{"formula": "gaseous Cr(CO)4(PF3)⁺", "case": "doublet, cation of: tetracarbonyl(trifluorophosphine)chromium", "xc": "ωB97X-D3(BJ)", "remark": "a ground state's spin is unsure", "zero-point energy [eV]": 1.188}
{"formula": "gas-phase protolysis Ru(CH2CHCH2)2(cod) + HCl → Ru(CH2CHCH2)(cod)Cl + CH3CHCH2", "case": "cod: 1,5-cyclooctadiene", "xc": "ωB97M-V//ωB97X-D3(BJ)", "remark": "this method missed its lab check on transition metals' reaction enthalpies", "reaction enthalpy at 298 K [kJ/mol]": -7.5, "Gibbs energy of reaction at 100 °C and 1 bar [kJ/mol]": -34.1, "Gibbs energy of reaction at 200 °C and 1 bar [kJ/mol]": -40.6, "Gibbs energy of reaction at 300 °C and 1 bar [kJ/mol]": -46.9, "Gibbs energy of reaction at 400 °C and 1 bar [kJ/mol]": -53.0}
{"formula": "outward migration of N at the FM Co(0001) surface", "case": "N coverage 10.5 atoms/nm² (5 per cell), most weakly bound atom moving from its most stable subsurface site (depth ≤ 2.15 Å) to its most stable surface site, the rest staying adsorbed", "xc": "RPBE on rescaled rev-vdW-DF2 geometries", "remark": "not checked against measurements; metastable, as a structure with another adatom moved lies lower; a lower route may have been missed", "overall barrier (without zero-point energy) [eV]": 0.86}
{"formula": "(101)-oriented alpha-cristobalite SiO₂ with 4.9 Q3 Si-OH surface sites per nm²", "case": "band of the antisymmetric deformation of CH3 bonded to N (8 modes per cell) at the reacting site after the step O-SiMe3* + SiH(NMe2)3 → O-SiH(NMe2)2* + SiMe3(NMe2) (earlier: SiMe3(NMe2) binds at O-H and loses NMe2 as HNMe2), 1.6 nm² supercell", "xc": "rev-vdW-DF2", "remark": "such values missed their lab check in r2SCAN+rVV10; the product may have lower forms", "harmonic wavenumber (intensity-weighted mean) [cm-1]": 1450}
{"formula": "silicon carbodiimide nitride", "sg": "Aea2, #41", "case": "Nb on the C site (Nb_C)", "xc": "r2SCAN with HSE06 band edges", "remark": "less sure for a partly filled d or f shell; the host's gap may be too narrow; this method missed its lab check", "transition level above valence band (+2/+1) [eV]": 0.60, "transition level below conduction band (+2/+1) [eV]": 5.17}
{"formula": "perovskite SrTiO3 with 4 Nd for Sr and 4 Al for Ti in 8 formula units", "case": "one quasi-random cell, stress-free, space group Cc", "xc": "r2SCAN+rVV10", "remark": "not checked against measurements", "mean bond length of Sr [Å]": 2.680, "shortest bond of Sr [Å]": 2.512, "effective coordination number of Sr": 10.7, "largest displacement of Sr from its ideal site [Å]": 0.10, "mean bond length of Nd [Å]": 2.587, "shortest bond of Nd [Å]": 2.435}
{"formula": "chlorinated rutile TiO2(110), with 2.6 terminal Cl and 2.6 bridging Cl per nm²", "case": "surface Ti atom (bonded to 5 O, and to O of the adsorbate; 2.5 Å below the adsorbate-free surface's top heavy atom) beside intact adsorbed HCOOH, adsorption density 0.87 nm⁻²", "xc": "r2SCAN on r2SCAN+rVV10 geometries", "remark": "less sure, as electrons probably drifted into a level that the hole pulls down", "Bader charge of Ti (with the core hole, counting its charge) [e]": 2.12}
{"formula": "hydrogen-passivated silicon (111) surface", "case": "reaction SnCl2(g) + H* → SnHCl2* (insertion in a surface bond) at a surface Si atom, 1.15 nm² surface cell", "xc": "r2SCAN+rVV10", "zero-point correction to the activation barrier (from the adsorbed state) [eV]": -0.04, "zero-point correction to the transition-state energy (relative to the separated reactants) [eV]": -0.04, "zero-point correction to the adsorption energy before reaction [eV]": -0.01, "zero-point correction to the reaction energy (from the separated reactants to the product) [eV]": 0.00}
{"formula": "H_i near the a-La₂O₃/a-HfO₂ interface", "case": "6.3 Å from interface 2 in a-La₂O₃, bonded to 1 O for q = +1 and to 4 La for q = -1", "xc": "DFT (r2SCAN)", "remark": "one site in one model; a metastable level in HSE06; the H stays a proton, with its electrons on the stack's own atoms; the same calculation in HSE06 missed its lab check", "transition level above valence band of amorphous La2O3 (+1/0) [eV]": 3.36}
{"formula": "reaction SiH₂Cl₂* → SiH₂Cl* + Cl* on Si-terminated NiSi₂(111) precovered with 7.8 CO per nm²", "case": "1.15 nm² surface supercell", "xc": "harmonic transition-state theory on optB88-vdW//rev-vdW-DF2", "remark": "the same calculation in rev-vdW-DF2 missed its lab check on clean surfaces' barriers; the layer has a lower arrangement that the search missed; counts from the reactant's rearranged layer; the top may be too high, as its layer is in a higher form than the reactant's; the layer is metastable", "log10 of the reaction probability per collision from the gas (300 °C, if the layer doesn't block it)": -5.0}
{"formula": "amorphous phase of In-Ga-Zn-O with 2:1:2 cation stoichiometry", "case": "O atom (neighbours Ga at 1.85 Å (which has 4 O), Zn at 1.86 Å (3 O), Zn at 1.92 Å (4 O); 3.38 Å from the defect) at an O vacancy holding one H (charge +1; as H on metal; the missing O was bonded to 2 In and 1 Zn; nearest metals In at 2.1 Å, Zn at 2.5 Å, Zn at 2.6 Å, In at 2.7 Å and Zn at 3.2 Å)", "xc": "HSE06 on r2SCAN geometries", "remark": "such values missed their lab check; a learned potential made the glass", "quadrupole coupling C_Q of ¹⁷O [MHz]": 4.68, "field-gradient asymmetry η": 0.34}
{"formula": "dissociation of adsorbed HCHO into HCO* and H* on Ru(0001) bearing 1.3 1,5-cyclooctadiene per nm²", "case": "1.59 nm² cell, cod: 1,5-cyclooctadiene", "xc": "rev-vdW-DF2", "remark": "this method missed its lab check on clean surfaces' barriers", "activation barrier from the adsorbed reactant [eV]": 0.24, "reverse activation barrier from the separately adsorbed products [eV]": 0.63}
{"formula": "Rh(acac)3* → Rh(acac)2* + acac* step on rhodium (211) bearing 1.1 adsorbed acetylacetonate per nm²", "case": "1.78 nm² cell, acac: acetylacetonate", "xc": "RPBE//rev-vdW-DF2", "remark": "any barrier to entering the layer is left out; DFT didn't follow the whole path", "energy of the transition state relative to the gas-phase reactant [eV]": 2.72}
{"formula": "hydrogenated a-C containing 36 atom % H (C₉₆H₅₄ supercell)", "case": "reaction C=C + HBr → C(Br)-CH of one molecule with one C=C bond, typical 1.32 Å C=C double bond, with 3 C on the attacked C and 3 C on the other C at 116° and 126° to it", "xc": "r2SCAN+rVV10", "remark": "this method missed its lab check on reaction energies; the glass is a bond-switching model", "free energy of reaction (each gas at 1 bar, 25 °C) [eV]": 2.50, "free energy of reaction (each gas at 1 bar, 400 °C) [eV]": 3.13, "free energy of reaction (each gas at 1 bar, 900 °C) [eV]": 3.96}
{"formula": "amorphous In-Ga-Zn oxide (In:Ga:Zn = 1:3:6)", "case": "Ga atom (bonded to 3 O and 1 H; to 4 O without the defect; 1.69 Å from the defect) at an O vacancy holding one H (charge +1; as H on metal; the missing O was bonded to 2 Ga and 1 Zn; nearest metals Ga at 1.8 Å, Ga at 1.8 Å, Zn at 2.6 Å, Zn at 3.2 Å and Ga at 3.4 Å)", "xc": "DFT (r2SCAN)", "remark": "not checked against measurements; a learned potential made the glass; without the cell's charged background, about 0.2 eV higher per unit of positive charge; with the core hole its sign may differ", "initial-state Ga 1s binding-energy shift (relative to its element's mean in the defect-free film) [eV]": 0.80, "initial-state Ga 1s binding-energy shift (relative to the same atom without the defect) [eV]": 0.72}
{"formula": "Ni_2/4H-SiC(0001) with each topmost Si atom capped by one H", "case": "energetically lowest form found, including reactive binding to the surface", "xc": "DFT-PBEsol", "remark": "the same calculation in r2SCAN+rVV10 missed its lab check; it reacts with the surface, and a lower structure may well be missing", "binding energy per atom against isolated adatoms (positive if bound) [eV]": 0.23, "energy per atom relative to the bulk metal [eV]": 1.25, "binding energy per atom against free atoms (positive if bound) [eV]": 4.21}